PBEsol + harmonic transition-state theory on rescaled r2SCAN geometries and vibrations predicts that Br diffusing interstitially in Ti2N in P42/mnm (fastest direction: [001]) (remark: not checked against measurements; the small cell strains the saddle, raising its energy; one saddle of the network is mostly a move of host atoms, with an assumed prefactor; rough, as the barrier is comparable to kT) has a log10 of the diffusivity in m²/s (100 °C) of -8.8, a log10 of the diffusivity in m²/s (400 °C) of -8.2, a log10 of the diffusivity in m²/s (800 °C) of -8.0, an activation energy of diffusion (Arrhenius slope at 400 °C) of 0.10 eV and a log10 of the diffusion prefactor D0 in m²/s (400 °C) of -7.5.

r2SCAN + harmonic transition-state theory gives N diffusing interstitially in Ti in P63/mmc (along the fastest diffusion direction, in the (001) plane) (remark: this method missed its lab check on diffusivities) a log10 of the diffusivity in m²/s (100 °C) of -39.1, a log10 of the diffusivity in m²/s (400 °C) of -24.2, a log10 of the diffusivity in m²/s (800 °C) of -17.2, an activation energy of diffusion (Arrhenius slope at 400 °C) of 2.49 eV and a log10 of the diffusion prefactor D0 in m²/s (400 °C) of -5.6.

RPBE + harmonic transition-state theory on rescaled r2SCAN geometries and vibrations predicts that Cl diffusing interstitially in Nb2N in P-31m (ground state Cl_N with the N atom pushed out, slow axis [001]) (remark: not checked against measurements; the lowest interstitial has a host atom off its site, which may take a high barrier to reach; in the undisturbed crystal it would dissolve less, bind to vacancies more strongly and perhaps move faster; the small cell strains the saddle, raising its energy; most of the impurity would be trapped at vacancies, so a measured diffusivity would be lower; reaching this path from the most stable site may cost more) has a log10 of the diffusivity in m²/s (100 °C) of -41.1, a log10 of the diffusivity in m²/s (400 °C) of -25.8, a log10 of the diffusivity in m²/s (800 °C) of -18.7, an activation energy of diffusion (Arrhenius slope at 400 °C) of 2.54 eV and a log10 of the diffusion prefactor D0 in m²/s (400 °C) of -6.7.

r2SCAN + harmonic transition-state theory on rescaled RPBE geometries and vibrations gives S diffusing interstitially in Co in P63/mmc (ferromagnetic, along the fastest direction, lying in the (001) plane) (remark: not checked against measurements; this functional tends to overestimate metals' moments; most of the impurity would be trapped at vacancies, so a measured diffusivity would be lower) a log10 of the diffusivity in m²/s (100 °C) of -12.5, a log10 of the diffusivity in m²/s (400 °C) of -9.7, a log10 of the diffusivity in m²/s (800 °C) of -8.4, an activation energy of diffusion (Arrhenius slope at 400 °C) of 0.46 eV and a log10 of the diffusion prefactor D0 in m²/s (400 °C) of -6.3.

PBEsol + harmonic transition-state theory on rescaled r2SCAN geometries and vibrations gives Br migration by the interstitial mechanism in RhSi in Pnma (at rest Br takes a site of Si and pushes that atom out, in the slowest direction, along [100]) (remark: not checked against measurements; the lowest interstitial has a host atom off its site, which may take a high barrier to reach; the small cell strains the interstitial, raising its energy; the small cell strains the saddle, raising its energy; a lower path may have been missed; most of the impurity would be trapped at vacancies, so a measured diffusivity would be lower) a log10 of the diffusivity in m²/s (100 °C) of -37.5, a log10 of the diffusivity in m²/s (400 °C) of -23.9, a log10 of the diffusivity in m²/s (800 °C) of -17.6, an activation energy of diffusion (Arrhenius slope at 400 °C) of 2.26 eV and a log10 of the diffusion prefactor D0 in m²/s (400 °C) of -7.0.

r2SCAN+rVV10 + harmonic transition-state theory on rescaled r2SCAN geometries and vibrations predicts that C diffusing interstitially in NbSi2 in P6222 (along [001], the slowest diffusion direction) (remark: not checked against measurements) has a log10 of the diffusivity in m²/s (100 °C) of -22.7, a log10 of the diffusivity in m²/s (400 °C) of -15.5, a log10 of the diffusivity in m²/s (800 °C) of -12.1, an activation energy of diffusion (Arrhenius slope at 400 °C) of 1.21 eV and a log10 of the diffusion prefactor D0 in m²/s (400 °C) of -6.5.

RPBE + harmonic transition-state theory predicts that I diffusing interstitially in Ni in Fm-3m (ferromagnetic, at equilibrium the I atom replaces a Ni atom, which is pushed out of its site) (remark: not checked against measurements; the lowest interstitial has a host atom off its site, which may take a high barrier to reach; in the undisturbed crystal it would dissolve less, bind to vacancies more strongly and perhaps move faster; the small cell strains the interstitial, raising its energy; the small cell strains the saddle, raising its energy; most of the impurity would be trapped at vacancies, so a measured diffusivity would be lower) has a log10 of the diffusivity in m²/s (100 °C) of -17.1, a log10 of the diffusivity in m²/s (400 °C) of -13.0, a log10 of the diffusivity in m²/s (800 °C) of -11.1, an activation energy of diffusion (Arrhenius slope at 400 °C) of 0.67 eV and a log10 of the diffusion prefactor D0 in m²/s (400 °C) of -8.0.

r2SCAN + harmonic transition-state theory gives F migration by the interstitial mechanism in Ta4N3 in I4/mmm (on the way F takes a site of N and pushes that atom out, in the fastest direction, nearly isotropic) (remark: not checked against measurements) a log10 of the diffusivity in m²/s (100 °C) of -40.3, a log10 of the diffusivity in m²/s (400 °C) of -25.3, a log10 of the diffusivity in m²/s (800 °C) of -18.4, an activation energy of diffusion (Arrhenius slope at 400 °C) of 2.48 eV and a log10 of the diffusion prefactor D0 in m²/s (400 °C) of -6.7.